Simulation summary

| Formula | Space group | System | Theory | Remark | Result |
|---|---|---|---|---|---|
| B2 LuAu | No. 221 | - | WC | - | density of states within about 0.2 eV of the Fermi level 0.479 states/eV per atom; mean Fermi velocity 7.191 10⁵ m/s; Drude plasma energy (mean over directions) 5.870 eV; resistivity times mean free path, ρλ (mean over directions) 11.49 10⁻¹⁶ Ω m² |
| Ge2ScGaTe5 | No. 156 | - | DFT (LDA) | - | density of states within about 0.2 eV of the Fermi level 0.369 states/eV per atom |
| LuAlO3 | No. 12 | - | HSE06@PBE | - | calculated band gap 6.04 eV |
| Si3Ge2Sn | No. 156 | -1% uniaxial strain along [1-100] | PET-MAD-S 1.6 (machine-learned potential) | - | volume 23.1 Å³ per atom |
| SnSSe | - | sheet | HSE06@PBE | doubtful: the step to a band edge, which was taken from another method's bands, may not hold here | calculated band gap 0.71 eV |
| Heusler LuCu2In | No. 225 | - | vdW-DF-C09 | - | density of states within about 0.2 eV of the Fermi level 0.353 states/eV per atom; mean Fermi velocity 7.184 10⁵ m/s |
| Nb3As | No. 223 | +1.12% shear strain between [001] and [110] | DFT (r2SCAN) | doubtful | density of states within about 0.2 eV of the Fermi level 0.409 states/eV per atom |
| KLiMn3O7 | Fmmm | - | PBE+U | - | formation energy -1.96 eV per atom |